Calculated properties

| formula | symmetry | system | functional | remark | result |
|---|---|---|---|---|---|
| ScCuOS | P4/nmm | at 5 GPa | DFT-PBEsol | - | softest optical mode frequency at q = 0 (negative if unstable) 62.86 cm-1; average ε_∞ 8.853; direction-averaged n(0) 2.975; n_e − n_o -0.165 |
| Zr2RuSi2 | Immm, no. 71 | - | DFT-PBEsol | - | softest optical mode frequency at q = 0 (negative if unstable) 148.3 cm-1 |
| ordered Cs0.25Rb0.75I2 | Cm, no. 8 | - | DFT-PBEsol | without LO-TO splitting | highest Γ-point phonon frequency 151 cm-1 |
| Ti2CGe MAX phase | P63/mmc | +1.5% biaxial strain in the (10-10) plane | WC | - | volume 13 Å^3/atom |
| Co2NbSi3 | P-4m2 | - | hybrid DFT (HSE06) | - | heat of formation -0.3 eV/atom |
| B2 VRu | Pm-3m, no. 221 | +4.5% [111] uniaxial strain, lateral dimensions fixed | GW (G0W0 from PBEsol) | - | average DOS within approximately ±0.2 eV of the Fermi level 1.885 states/eV per atom; average electron speed at the Fermi level 2.409 10⁵ m/s |
| ScSi | Pnma | on the lattice of TiSi | DFT-PBEsol | - | electron-phonon coupling strength λ 0.246; electron MFP at 300 K 9.136 nm |
| Mg5Cu | P-62m, no. 189 | - | DFT (r2SCAN) | - | calculated band-gap energy 0.0 eV |